Calculated properties

Formula & Space group & Case & Method & Remark & Result \\
\hline
Al4B2P5Sb & P3m1 & - & DFT (PBEsol) & - & theoretical energy gap 0.0 eV \\
monoclinic Sb1 Se3 Te1 & #11 & pressurized to 1.5 GPa & r2SCAN+D4 & doubtful: the cell's symmetry or starting geometry may have kept it from a lower structure & R(589 nm) 40.77 %; RI at 589 nm 2.846; 589 nm extinction coefficient 2.105; RI at 193 nm 1.196; 193 nm extinction coefficient 1.704 \\
tetragonal Au2 In3 P5 & #123 & lattice fixed to that of In3Ga2P5 & DFT (PBEsol) & - & R(589 nm) 60.70 %; RI at 589 nm 2.439; 589 nm extinction coefficient 3.605; RI at 193 nm 0.935; 193 nm extinction coefficient 2.256 \\
Cd2ZnS2Te & P3m1 & +0.75% uniaxial strain along [1-100] & DFT-LDA & - & strain energy 0.164 meV/atom; uniaxial stress (+ tensile, − compressive) 0.338 GPa \\